{"compound": "amorphous InGaZnO4", "system": "In atom (neighbours O at 2.03, 2.10, 2.13, 2.13 and 2.30 Å; nearest metal Ga at 2.89 Å; 2.46 Å from the defect) at interstitial H (charge +1; as a hydroxyl; nearest metals In at 2.5 Å, Ga at 2.5 Å, Zn at 2.5 Å, In at 2.5 Å and In at 3.0 Å)", "method": "r2SCAN meta-GGA", "remark": "not checked against measurements; a learned potential made the glass; without the cell's charged background, about 0.2 eV higher per unit of positive charge; with the core hole its sign may differ", "In 1s binding energy shift in the initial-state approximation, relative to the In mean in the pristine film [eV]": 0.21, "In 1s BE shift (initial state only, same atom, defective minus pristine) [eV]": 0.62}